DFT results

DD-r2SCANH with spin-orbit coupling gives Ge2ON2 [#36] an energy by which the lowest direct gap exceeds the band gap with the DD-r2SCANH functional of 0.13 eV.